DFT results

| Compound | Space group | Theory | Result |
|---|---|---|---|
| MnPd3 | Fm-3m | r2SCAN | first-neighbor distance r(Mn–Pd) 2.70 Å; shortest Pd–Pd bond length 2.70 Å |
| Sn2Pd9Ta | P4/mmm | r2SCAN | ΔH_f -0.50 eV atom⁻¹ |
| BiTeAt | P3m1 | r²SCAN+rVV10 | energy separation ΔE to the next valence band 0.48 eV |
| Al2RhTa | P4/mmm | r2SCAN | ε″ (interband, 0.5 eV) 26; ε″ (interband, 0.75 eV) 33; ε″ (interband, 1 eV) 35; ε″ (interband, 1.25 eV) 32; ε″ (interband, 1.5 eV) 28; ε″ (interband, 2 eV) 24 |